Q: What does PBE give for Pb2Hg2Se3Te in Pm (remark: doubtful)?
A: The electron effective mass is 0.12 m_e.